DFT results

1. the reaction Ir(C2H4)2(Cp)* → Ir(cyclo[CCHCHCHCH])(C2H4)2* + H* on Ir(211): r2SCAN+rVV10//rev-vdW-DF2 (remark: the same calculation in rev-vdW-DF2 missed its lab check; the barrier may be far too high, as the path may not begin at the reactant's lowest pose; it probably has a faster way to split) E_TS relative to the gas-phase reactant -4.56 eV
2. reaction Ru(cod)(CO)3* → Ru(CO)3* + cod* on Ru(0001) precovered with 10.1 H per nm², 1.59 nm² cell, cod: 1,5-cyclooctadiene: RPBE//rev-vdW-DF2 (remark: the search may have missed a lower arrangement of the layer; only an estimate, as no saddle converged) E_TS relative to the gas-phase reactant 1.69 eV, difference in gas-referenced transition-state energy between the covered and clean surfaces (covered − clean) 0.81 eV
3. H loss from adsorbed HCOOH to give HCOO* and H* on Rh(111) after preadsorption of 1.3 C5H5 per nm², supercell area of 1.57 nm²: rev-vdW-DF2 (remark: this method missed its lab check on clean surfaces' barriers; any barrier to entering the layer is left out) E_TS relative to the gas-phase reactant -0.45 eV
4. the reaction NH3* → NH2* + H* on Mo(321) precovered with 9.0 CO per nm², 1.11 nm² cell: rev-vdW-DF2 (remark: this method missed its lab check on clean surfaces' barriers; the layer has a lower arrangement that the search missed; the search may have missed a lower arrangement of the layer; any barrier to entering the layer is left out) E_TS relative to the gas-phase reactant -0.24 eV